Computed values

Q: What does r2SCAN+rVV10 give for the Mg_Si^0 defect in Mg2SiO4 (magnesium orthosilicate) (Fd-3m) (56-atom supercell, referenced to the pure elements) (remark: doubtful)?
A: The formation energy is 7.47 eV.